Calculated properties

the aqueous cleavage of the Si-O bond of Si(OH)F2-OSiH3 (a cluster model of SiO2) by water, no further explicit waters, etchant at 1 mol/L, an alternative to the lowest path found, associative path | ωB97M-V/SMD//B3LYP-D4 (remark: this method missed its lab check; the vibrations don't confirm a saddle) | Gibbs energy barrier at 25 °C (largest rise from the reactants or any minimum reached first): 121.1 kJ/mol
amorphous 1:3:6 indium-gallium-zinc oxide, O atom (bonded to 1 In, 1 Ga and 1 Zn; 3.34 Å from the defect) at an O vacancy with one H 4.0 Å away (charge -1; as H on metal; the missing O was bonded to 2 Ga and 2 Zn; the metals nearest to the vacant site are Ga at 1.3 Å, Zn at 1.8 Å, Zn at 2.0 Å, Zn at 3.1 Å and Ga at 3.6 Å) | HSE06 on r2SCAN geometries (remark: such values missed their lab check; a learned potential made the glass; metals trap two of the electrons, and in HSE06 such forms are almost never as stable as charge +1; includes a lasting rearrangement of the glass) | quadrupole coupling C_Q of ¹⁷O: 5.11 MHz
oxygen diffusing through bulk aluminum | r2SCAN meta-GGA (remark: this method missed its lab check) | activation energy including any defect formation: 1.24 eV
initially bare c-TaN(100), with 2.6 N per nm² each exchanged for 2 O, removal of one surface atom as Ta(g), 0.77 nm² cell | RPBE//r2SCAN+rVV10 (remark: not checked against measurements; a rebuilt layer, which a real surface needn't reach; an upper bound; r2SCAN+rVV10's magnetism here may be an artefact; the starting surface has a lower form) | removal energy (at the easiest site found, with any ligands taken from the surface): 8.27 eV
orthorhombic hafnium oxide (HfO2) [Pca2_1], substitutional Sr on the Hf site adjacent to substitutional Sr on the Hf site, charge -1, spin 1/2, about C1 symmetry, nucleus: Hf with 7 O at 2.02 to 2.29 Å, 3.99 Å from the atom with the most spin | HSE06 hybrid DFT (remark: the electron may be partly the host's own; the isotropic part lacks core polarization) | isotropic ¹⁷⁷Hf hyperfine coupling a: 27.1 MHz | axial ¹⁷⁷Hf hyperfine coupling b (A∥ = a + 2b): 5.94 MHz
Mo [Im-3m], free-standing 1.95 nm diameter [100] nanowire, 60 atoms per repeat | RPBE on rescaled r2SCAN geometries (remark: not checked against measurements) | excess energy over the bulk crystal (0 K): 0.578 eV/atom | excess energy per nominal surface area (0 K): 2.84 J/m²
gaseous TaO2, name: tantalum dioxide | r2SCAN-D4//ωB97X-D3(BJ) (remark: lacks much of the ion's spin-orbit lowering) | adiabatic electron affinity: 1.92 eV
pristine Ti(0001), surface Ti atom (bonded to 9 Ti, and to S of the adsorbate; 0.2 Å above the adsorbate-free surface's top heavy atom; one of 2 alike) beside reacted EtSH (split into C2H5S (on Ti) and H (on Ti)), coverage 0.84 per nm² | PBEsol ΔSCF on r2SCAN+rVV10 geometries (remark: its lab check passed, but had no case like this; other products may be lower) | core-level Ti 2p3/2 binding energy (from the Fermi level, calibrated to one measured line): 453.84 eV | core-level Ti 2p3/2 binding-energy shift (relative to the substrate's own line): 0.11 eV
amorphous Al2O3 on amorphous InGaZnO4, O atom (bonded to 2 Ga at 1.83 to 2.12 Å and 2 Zn at 2.00 to 2.03 Å; 1.8 Å from the defect's centre; 3.8 Å into the amorphous InGaZnO4 from the interface) at an O vacancy (charge +2; 3.9 Å into the amorphous InGaZnO4 from the interface) in a stack | PBEsol ΔSCF on HSE06 geometries (remark: atoms' shifts narrowly missed their lab check; one small model of the interface; includes a wider rearrangement of the stack; an unsure alignment) | core-level O 1s binding-energy shift (relative to the mean line inside the amorphous InGaZnO4 without the defect): 0.40 eV | initial-state part of the O 1s shift (relative to the mean line inside the amorphous InGaZnO4 without the defect): 0.22 eV | final-state (screening) part of the O 1s shift (relative to the mean line inside the amorphous InGaZnO4 without the defect): 0.18 eV
potassium-substituted perovskite CaTiO3 with 1 O vacancy, 2 K for Ca per 8 formula units, lowest arrangement found, stress-free, space group Pm | r2SCAN+rVV10 (remark: not checked against measurements) | largest displacement of O from its ideal site: 0.47 Å
aqueous cleavage of the Si-O bond of Si(OH)3-OH by water (helped by H2PO4⁻), 3 further explicit waters, etchant at 1 mol/L, associative path | ωB97M-V/C-PCM//B3LYP-D4 (remark: this method missed its lab check) | Gibbs energy barrier at 25 °C (largest rise from the reactants or any minimum reached first): 59.6 kJ/mol | log10 of the Eyring rate per bond in s⁻¹ (25 °C, 1 mol/L of etchant): 2.4
interstitial O at the interface between SiO2 and Si0.75Ge0.25(001) strained to the Si lattice, 1.8 Å into the Si0.75Ge0.25 from interface 1, bonded to 2 Si at charge 0, bonded to 2 Si at charge -2 | HSE06 hybrid DFT (remark: one site in one model; shallow levels aren't counted; the defect moves or rebonds away from this site) | stable charge across the gap of Si0.75Ge0.25: 0.00 e
α-alumina, substitutional La on the Al site adjacent to substitutional Zr on the Al site, charge +2, spin 1/2, about C1 symmetry, nucleus: O with 4 Al at 1.88 to 2.24 Å and 1 O at 2.09 Å, with the most spin | r2SCAN on HSE06 geometries | quadrupole coupling eQVzz/h of ¹⁷O: -6.96 MHz | net spin on the atom (in its Voronoi cell): 0.456 electrons
hexagonal tungsten carbide (WC) [P-6m2], interstitial S, most stable site, S takes a site of C and pushes that atom out, S next to 6 W and 9 C, host C displaced off the lattice sites | r2SCAN meta-GGA (remark: rough, from a coarse k-mesh) | relaxation volume: 16.0 Å³
surface-hydroxylated m-ZrO2(-111) (4.5 OH_br/nm²), C atom (in C6H18N3Ti; bonded to 3 H and N; one of 6 alike) of the adsorbed product of the step O-H* + Ti(NMe2)4 → O-Ti(NMe2)3* + HNMe2, coverage 0.75 per nm² | r2SCAN+rVV10 (remark: the product may have lower forms) | shortest bond length C-H: 1.09 Å | longest bond length C-H: 1.10 Å | bond length C-N: 1.46 Å | height above the adsorbate-free surface's top heavy atom: 1.7 Å
P6₃mc phase of ZnO with 2.08% of its zinc atoms replaced by germanium (8.8×10²⁰ cm⁻³), periodic array of neutral dopants, at the undoped r2SCAN lattice, site symmetry 3m, no spin-orbit coupling | r2SCAN meta-GGA (remark: not checked against measurements) | shift of the valence band edge on doping (aligned at the host's cores): -0.021 eV | spectral weight kept by the valence band edge: 89 % | share of the valence band edge on Ge: 0.0 % | shift of the conduction band edge on doping (aligned at the host's cores): -0.152 eV | spectral weight kept by the conduction band edge: 96 % | share of the conduction band edge on Ge: 2.6 %
vacancy on the Ga site near the interface of Al2O3 and As-terminated In0.5Ga0.5As (001), 2.4 Å into the In0.5Ga0.5As from interface 1, the upper As-terminated (001) face of In0.5Ga0.5As against Al2O3, at a site bonded to 4 As | HSE06 hybrid DFT (remark: one site in one model; the defect moves or rebonds away from this site) | net spin moment (charge state +1): 0.00 μB | shortest distance across the vacancy, As-As (charge state +1): 2.42 Å
O_i near the SiO2/Al0.25Ga0.75N interfaces (polar faces of Al0.25Ga0.75N), 0.4 Å into the amorphous SiO2 from interface 2, the N face, (000-1), of Al0.25Ga0.75N against SiO2, bonded to 1 N + 1 Si at charge +1, bonded to 1 Al + 1 Ga + 1 Si at charge -2 | r2SCAN meta-GGA (remark: one site in one model; not converged with the cell's size; the same calculation in HSE06 missed its lab check) | transition level above valence band of Al0.25Ga0.75N (0/-2): 2.46 eV
2H-molybdenum ditelluride [P6_3/mmc], interstitial Mn, in the growth that favours it most, with chemical potentials relative to the elements of -0.9 eV for Mn | r2SCAN+rVV10 with HSE06 band edges (remark: a lower state may be missing; not checked against measurements) | formation energy with Fermi level at valence band top (charge +1): 1.68 eV | formation energy with Fermi level at valence band top (charge 0): 1.79 eV | formation energy with Fermi level at valence band top (charge -1): 2.99 eV | formation energy with Fermi level in mid gap: 1.79 eV
SiO2/Si(001) interface, Si atom (bonded to 1 O at 1.69 Å and 3 Si at 2.35 to 2.36 Å; 1.7 Å from the defect's centre; 0.7 Å into the Si from the interface) at a regular Si-Si bond with added F (charge -1; 0.3 Å into the amorphous SiO2 from the interface) in a stack | HSE06 ΔSCF (remark: atoms' shifts narrowly missed their lab check; one small model of the interface; the passivant doesn't stay bonded at the defect; the frozen core made Si's shifts 12% too large in test molecules) | core-level Si 2p binding-energy shift (relative to the mean line inside the Si without the defect): 0.58 eV
the aqueous oxidation of the Si-H bond of SiH3-H by peracetic acid with HF, 3 further explicit waters, etchant at 1 mol/L, its parts already together, one-step oxidation | PBE0-D3(BJ)/SMD//B3LYP-D4 (remark: this method missed its lab check; the change with temperature is unreliable) | log10 of the Eyring rate per bond in s⁻¹ (80 °C, 1 mol/L of preassociated etchant): -5.5
wurtzite GaN [P63mc], Sn on Ga's site next to interstitial F, charge +1, C1 symmetry, local vibrational mode: the 2nd highest of 3, in a phonon gap | r2SCAN meta-GGA (remark: its lab check passed, but had no case like this) | harmonic wavenumber: 473 cm-1 | harmonic wavenumber (¹⁵N in place of ¹⁴N at an N 2.17 Å from the defect's F): 470 cm-1
prereaction complex for gas-phase formation of W(OH)4Br and HBr from W(OH)3Br2 and H2O by protonolysis, doublet | ωB97X-D3(BJ) | W-Br distance (bond that the reaction breaks): 2.47 Å | W-Br Mayer bond order (bond that the reaction breaks): 0.95 | H-O distance (bond that the reaction breaks): 0.97 Å | H-O Mayer bond order (bond that the reaction breaks): 0.94 | W-O distance (bond that the reaction forms): 2.33 Å | W-O Mayer bond order (bond that the reaction forms): 0.34
fourth transition state in the aqueous cleavage of the Si-N bond of Si(NH2)F2-NHSiH3 (a cluster model of silicon nitride) by F⁻ with NH4⁺, 3 further explicit waters, etchant at 1 mol/L, its parts already together, associative path; at this point: H transfer | B3LYP-D4/C-PCM | Si-N distance (bond to the leaving group): 1.871 Å | magnitude of the imaginary frequency: 1112 cm-1
cyclo[C(CH)CCHCHCH] adsorbed on Si-terminated ZrSi2(021) (axes c < a < b) | rev-vdW-DF2 (remark: this method missed its lab check) | formation energy (against CH4(g) and H2(g)): 5.87 eV
bilayer of WSSe (S-W-Se from the bottom) on WSSe (Se-W-S from the bottom) midway between AbA BcB and AbA CaC stacking, under a vertical pressure of 2 GPa, sites lettered from the bottom, anions in capitals | DFT-LDA (remark: not checked against measurements) | energy (enthalpy) relative to AbA BcB stacking: 33.28 meV per unit cell | interlayer spacing between the facing atomic planes: 2.827 Å
single Ni adatom on 1.5% biaxially tensile-strained W(110) | transition-state theory on PBEsol with r2SCAN+rVV10's prefactor (remark: not checked against measurements) | rate per path of hopping in the easiest direction (25 °C): 2900 s⁻¹ | rate per path of hopping in the easiest direction (100 °C): 150000 s⁻¹ | rate per path of hopping in the easiest direction (250 °C): 1.3e+07 s⁻¹ | rate per path of hopping in the easiest direction (400 °C): 1.5e+08 s⁻¹
α-cristobalite SiO2(101) surface with 4.9 single silanol groups per nm², band of the symmetric Si-C stretch of CH3 bonded to Si (mixed with the symmetric Si-O stretch of O bonded to two Si; one mode per cell) at the reacting site before the step O-SiMe3* + HfCl4 → O-HfCl3* + SiMe3Cl (earlier: SiMe3(NMe2) binds at O-H and loses NMe2 as HNMe2), 1.6 nm² cell | r2SCAN+rVV10 (remark: less sure, as it couples to atoms that were held) | share of the named motion in the band: 72 %
cyclo[C(CH3)(SiI3)CHCHCHCH]* → cyclo[C(CH3)(SiI2)CHCHCHCH]* + I* over Si-terminated HfSi(210) in the b < c < a axis setting | rev-vdW-DF2 (remark: this method missed its lab check; an adsorbate has partly split; the barrier may be too low, as DFT didn't follow the whole path; it probably has a faster way to split) | activation barrier from the adsorbed reactant: 0.02 eV
wurtzite-phase Al0.67Sc0.33N(0001) layer between two molybdenum (110) contacts held at the same potential, 8 cation planes thick, ordered alloy with zigzag chains of the rarer cation, bcc Mo strained to fit the film, abrupt single-domain model, with Pt in place of the metal of the electrode's first plane at its top interface, polarized away from the top interface | HSE06 band edges on the r2SCAN+rVV10 line-up (remark: this method missed its lab check; an electrode reconstructed) | electron barrier (interface that the polarization points away from): 2.23 eV | electron barrier (interface that the polarization points toward): 1.68 eV | hole barrier (interface that the polarization points away from): 1.84 eV | hole barrier (interface that the polarization points toward): 2.39 eV
AlN(10-10) passivated with a single OH on every outermost Al and a single H on every outermost N, etch step *Al + *OH + HF(g) + NH3(g) → *Al-F + H2O(g) + NH3(g) (HF turning OH into H2O, with NH3 as the proton's relay), 0.93 nm² cell | r2SCAN+rVV10 (remark: the surface is metastable, as it has a lower form) | highest occupied level of the slab (before the step, relative to vacuum): -6.95 eV | lowest unoccupied level of the slab (before the step, relative to vacuum): -1.85 eV | highest occupied level of the slab (after the step, with any gaseous product gone, relative to vacuum): -7.17 eV | lowest unoccupied level of the slab (after the step, with any gaseous product gone, relative to vacuum): -2.06 eV
Zn-doped antipolar orthorhombic Pbca ZrO2 with 3.12% Zn on the cation sites and 1.56% charge-compensating O vacancies on the O sites, clamped to the polar phase's (001) plane at +2% biaxial strain, in its own lowest orientation, one quasi-random Zr31ZnO63 cell | HSE06 on r2SCAN+rVV10 geometries (remark: not checked against measurements) | highest filled level relative to the polar Pca21 film's (aligned at the anions): -0.13 eV | lowest empty level relative to the polar Pca21 film's (aligned at the anions): 0.00 eV